First-principles data

crystal & symmetry & theory & volume [Å³ per atom] \\
\hline
trigonal CSi$_3$ & #156 & r2SCAN meta-GGA & 14.8 \\